Calculated properties

crystal & system & functional & remark & result \\
\hline
hydroxylated (101) face of α-cristobalite SiO$_2$ with 4.9 OH nm⁻² present as single silanols & band of the symmetric N-C stretch of CH3 bonded to N (2 modes per cell) at the reacting site after the step O-Mo(NMe2)3* → O-MoH(NMe2)2* + MeN=CH2 (earlier: Mo(NMe2)4 binds at O-H and loses NMe2 as HNMe2), simulation cell of 1.6 nm² & r2SCAN+rVV10 & the product may have lower forms & bond length averaged over the stretching bonds 1.459 Å; interatomic force constant along the bond axis, from the Cartesian Hessian 18.4 eV/Å²; assigned motion's contribution to the vibrational band 67 % \\
uncovered (0001) face of ruthenium & band of the antisymmetric Ti-Cl stretch of Cl bonded to Ru and Ti (one mode per cell) at the reacting site before the step TiCl2* → TiCl* + Cl* (earlier: TiCl4 dissociates at its bond to Cl, then the fragment gives Cl to the face), simulation cell of 1.0 nm² & rev-vdW-DF2 & - & bond length averaged over the stretching bonds 2.335 Å \\